1. Mo2SeTe3 (Pm, No. 6), atomically thin sheet, thickness of 2 layers: r²SCAN+D3(BJ) (remark: doubtful) WF 4.5 eV
2. calcium copper arsenide CaCuAs (P-6m2, No. 187), (11-20) face, 10.2 Å thick film: LDA (remark: doubtful) WF 3.9 eV
3. Mo, (001) film, about 8 Å thick, with W for the outermost Mo: PBEsol WF 4.4 eV
4. intermetallic CuSn2 (110) (Fm-3m, No. 225), 11.3 Å thick film: HSE06 WF 4.3 eV
5. Ta4NiP (P4/mcc), (101) surface, 5.7 Å film: HSEsol WF 4.2 eV
6. intermetallic RuIr3 (111) (Pm-3m, No. 221), 6.6 Å thick film: r²SCAN+SOC WF 5.2 eV
7. Fe3N2 (Pnma), (100) surface, 11.4 Å film: HISS (remark: doubtful) WF 4.0 eV
8. intermetallic Nb4W3, (0001)-cut slab, ~13 Å slab cut parallel to {111} of the cubic parent structure, with Mo occupying the outermost W sites: PBEsol WF 4.2 eV
9. Pd6Au5Al (Immm), (001) surface, 12.4 Å film: PBEsol WF 5.3 eV
10. intermetallic Ta4Pd (001) (Fmmm, No. 69), 11.1 Å thick film: r2SCAN WF 5.0 eV
11. calcium zinc gallium silicide CaZn2GaSi, (100)-cut slab, approximately 8 Å thick, indexed in the ordered unit cell, with La on the outermost Ca sites: r2SCAN WF 3.6 eV
12. scandium cobalt sulfide Sc7Co2S2 (Imm2, No. 44), (010) face, 20.3 Å thick film: r2SCAN WF 3.8 eV